Calculated properties

Compound; Symmetry; Method; Result
C15H13Cl4N3Zn; Imm2; r2SCAN+rVV10; "conduction-band effective mass along b 0.93 m_e; electron effective mass along c 1.3 m_e; me*[100] 2.9 m_e"
(NH4)2SnP4O13; P-1; r2SCAN+rVV10; "me* at 15° from a 0.63 m_e; electron effective mass along an axis tilted 15 degrees from [1−10] 0.81 m_e; conduction-band effective mass at 12° from the normal to the (001) plane 1.2 m_e"
Fe2OF3; Amm2; r2SCAN+U; "me*[100] 17 m_e; conduction-band effective mass along b 30 m_e; electron effective mass along c 32 m_e"
RbMgTiBr6; C2/c, No. 15; r2SCAN+U+rVV10; "electron effective mass at 2° from the normal to the bc plane 4.8 m_e; effective electron mass at 2° to the c direction 46 m_e"
hexagonal perovskite Ba3Cr2WO9; -; r2SCAN+U; mn* parallel to the (001) plane 1.2 m_e
C16H12N2; P21/c; r2SCAN+rVV10; "me* at 5° from a 2.9 m_e; conduction-band effective mass along b 3.1 m_e; conduction-band effective mass at 5° from the normal to the (001) plane 45 m_e"
K3La2CeSe6; C2/m, No. 12; r2SCAN+rVV10; "me* at 2° from a 9.1 m_e; conduction-band effective mass along b 9.6 m_e; conduction-band effective mass at 2° from the normal to the (001) plane 17 m_e"
Cs2RbCd2F7; I4/mmm, No. 139; r2SCAN meta-GGA; "mn* parallel to the (001) plane 0.48 m_e; electron effective mass along c 0.57 m_e"
Mn5Si3O12; I41/a, No. 88; r2SCAN+U; "mn* parallel to the (001) plane 9.8 m_e; electron effective mass along c 21 m_e"
CuScSnSe3; P21/m, No. 11; r2SCAN meta-GGA; "electron effective mass along an axis tilted 24 degrees from [101] 0.28 m_e; conduction-band effective mass along b 0.83 m_e; electron effective mass along an axis tilted 7 degrees from [10−1] 3.9 m_e"
Tl3ScS3; P21/m; r2SCAN+rVV10; "conduction-band effective mass along b 0.24 m_e; conduction-band effective mass at 12° from the normal to the (001) plane 0.26 m_e; me* at 12° from a 0.56 m_e"
platinum monosulfide; P42/mmc, No. 131; r2SCAN meta-GGA; "mn* parallel to the (001) plane 1.2 m_e; electron effective mass along c 0.70 m_e"
BaAcO2Br; I4mm, No. 107; r2SCAN+rVV10; "mn* parallel to the (001) plane 0.36 m_e; electron effective mass along c 1.4 m_e"
Na2CaZrO4; P2/m; r2SCAN meta-GGA; "conduction-band effective mass along b 0.64 m_e; electron effective mass along [101] 1.9 m_e; electron effective mass along [10−1] 5.0 m_e"
CaSn4Te5; Immm; r2SCAN+rVV10; "conduction-band effective mass along b 0.056 m_e; me*[100] 0.45 m_e; electron effective mass along c 0.95 m_e"
Y2MnO4(AsO4); I-4m2; r2SCAN+U; "mn* parallel to the (001) plane 17 m_e; electron effective mass along c 6.3 m_e"
Ag9Si2O8(NO3); P1, No. 1; r2SCAN meta-GGA; "electron effective mass along an axis tilted 16 degrees from [1−10] 0.41 m_e; electron effective mass along an axis tilted 20 degrees from [101] 0.56 m_e; electron effective mass along an axis tilted 14 degrees from [110] 0.93 m_e"
RbCaMnCl6; C2, No. 5; r2SCAN+U+rVV10; "electron effective mass along an axis tilted 3 degrees from [101] 7.5 m_e; conduction-band effective mass along b 11 m_e"
NaB6C6N12H30I; R-3; r2SCAN+rVV10; "mn* parallel to the (001) plane 2.0 m_e; electron effective mass along c 0.97 m_e"
LaNpO2S; P3m1; r2SCAN meta-GGA; "mn* parallel to the (001) plane 0.71 m_e; electron effective mass along c 1.2 m_e"
Hg2ZnF8; P-1, No. 2; r2SCAN+rVV10; "effective mass of electrons (12° from the normal to the a–c plane) 1.3 m_e; effective electron mass at 10° to the c direction 2.2 m_e; me* (⊥ bc) 44 m_e"
InCr(BO3)2; R-3, No. 148; r2SCAN+U; "mn* parallel to the (001) plane 5.2 m_e; electron effective mass along c 4.6 m_e"
Dy6CrSi2S14; P1; r2SCAN meta-GGA; "electron effective mass along an axis tilted 10 degrees from [1−10] 1.7 m_e; me* at 22° from a 2.0 m_e; conduction-band effective mass at 7° from the normal to the (001) plane 12 m_e"
AgPbPuCl6; P42nm, No. 102; r2SCAN+rVV10; mn* parallel to the (001) plane 14 m_e